Simulation summary

At the r²SCAN+U level, the 2H-BaNiO$_{3}$(11$\bar{2}$0) surface (terminated by O over BaNiO) shows an E − E$_{VBM}$ of occupied surface states of 0.65 eV and a scalar surface stress ½ Tr f (positive if tensile) of -0.2 N/m.
At the r²SCAN+rVV10 level, the Ba$_{2}$P$_{2}$S$_{6}$(1 0 0) surface [P2$_{1}$/c, no. 14] (terminated by S over S and Ba) shows an E − E$_{VBM}$ of occupied surface states of 0.13 eV and a scalar surface stress ½ Tr f (positive if tensile) of 0.2 N/m.
According to r²SCAN, the PtSnTe(2 1 0) surface [P2$_{1}$3, no. 198] (terminated by Te over Pt) has an E − E$_{VBM}$ of occupied surface states of 0.16 eV and a scalar surface stress ½ Tr f (positive if tensile) of 0.2 N/m.
According to r²SCAN, the (110) surface of zinc-blende MnSe [F-43m] (ending in MnSe over MnSe) has an E − E$_{VBM}$ of occupied surface states of 0.21 eV and a scalar surface stress ½ Tr f (positive if tensile) of 0.2 N/m.
According to r²SCAN+rVV10, the Ba$_{2}$AlS$_{4}$(1 0 0) surface [P$\bar{1}$, no. 2] (terminated by S over AlS) has an E − E$_{VBM}$ of occupied surface states of 0.21 eV and a scalar surface stress ½ Tr f (positive if tensile) of 0.5 N/m.
According to r²SCAN, the (10-17) surface of SrCaO2 [R-3m] (ending in half a plane of Ca over O) has an E − E$_{VBM}$ of occupied surface states of 0.15 eV, an unoccupied surface-state depth (E$_{c}$ − E$_{ss}$) of 1.06 eV and a scalar surface stress ½ Tr f (positive if tensile) of 0.5 N/m.
At the r²SCAN level, the (01$\bar{1}$2) surface plane of akimotoite (MgSiO$_{3}$) (terminated by O over O and Mg) shows an E − E$_{VBM}$ of occupied surface states of 0.72 eV, an unoccupied surface-state depth (E$_{c}$ − E$_{ss}$) of 1.32 eV and a scalar surface stress ½ Tr f (positive if tensile) of 1.5 N/m.
According to r²SCAN, the orthorhombic DyAlO$_{3}$(0 0 1) surface (terminated by 2 O over O) (remark: 4f levels left out) has an E − E$_{VBM}$ of occupied surface states of 0.50 eV, an unoccupied surface-state depth (E$_{c}$ − E$_{ss}$) of 1.80 eV and a scalar surface stress ½ Tr f (positive if tensile) of 2.7 N/m.